DFT results

ordered Zr0.5Ti0.5N (P4/mmm), (110) facet, 4.4 Å thin film
functional: DFT-PBEsol
remark: doubtful: it includes the strain energy of another functional's geometry
surface energy σ: 1.68 J/m^2

WGeSi (I4mm), (110) surface, 11.5 Å film
functional: PET-OMat-S (machine-learned potential)
surface energy σ: 1.70 J/m^2

Ni3Sn2Sb2 (C2/m), (110) surface, 11.4 Å film
functional: DFT-PBEsol
surface energy σ: 1.05 J/m^2

corundum-type Ga2O3, (0001) facet, 4.5 Å thin film
functional: DFT-PBE
surface energy σ: 0.96 J/m^2

NiCu4Al5 (Cm), (010) facet, 6.1 Å thin film
functional: MACE-MPA-0 (machine-learned potential)
surface energy σ: 1.31 J/m^2

Ta3B4 (Immm), (010) surface, 8.2 Å film
functional: DFT-PBEsol
surface energy σ: 4.06 J/m^2

PbCaO2 (Pmma), (100) facet, 7.4 Å thin film
functional: LAK
remark: doubtful: it includes the strain energy of another functional's geometry
surface energy σ: 0.48 J/m^2

monoclinic InGaO3, (100) facet, 6.3 Å thin film
functional: DFT-PBE
remark: doubtful: it includes the strain energy of another functional's geometry
surface energy σ: 0.42 J/m^2

Ni2Cu5 (C2/m), (100) facet, 12.4 Å thin film
functional: r2SCAN+rVV10
remark: doubtful: it includes the strain energy of another functional's geometry
surface energy σ: 2.26 J/m^2

Li4MgHg2Ge (R3m), (11-20) surface, 6.8 Å film
functional: vdW-DF
remark: doubtful: it includes the strain energy of another functional's geometry
surface energy σ: 0.77 J/m^2

C54 TiSi2, (100) facet, 7.2 Å thin film
functional: DFT (LDA)
remark: doubtful: it includes the strain energy of another functional's geometry
surface energy σ: 2.39 J/m^2

TiNbGe2Si2 (C2), (100) facet, 8.6 Å thin film
functional: DFT-PBEsol
remark: doubtful: it includes the strain energy of another functional's geometry
surface energy σ: 1.88 J/m^2

NaNO2 (Imm2), (010) surface, 13.7 Å film
functional: DFT-PBEsol
remark: doubtful: it includes the strain energy of another functional's geometry
surface energy σ: 0.33 J/m^2

alpha-MoSi2 (I4/mmm), (001) facet, 15.6 Å thin film
functional: PET-MAD-S 1.6 (machine-learned potential)
surface energy σ: 2.09 J/m^2

Ru2ZnGe (P4/mmm), (110) facet, 6.3 Å thin film
functional: vdW-DF-cx
remark: doubtful: it includes the strain energy of another functional's geometry
surface energy σ: 2.00 J/m^2

Sn2Sb2Se5 (Cm), (010) surface, 5.9 Å film
functional: PET-MAD-S 1.6 (machine-learned potential)
surface energy σ: 0.07 J/m^2